DFT results

LaAlO3 in P63/mmc | PBEsol | theoretical minimum direct band gap: 3.374 eV; vs measured: LaAlO3 (perovskite, R-3c): band gap = 5.6 eV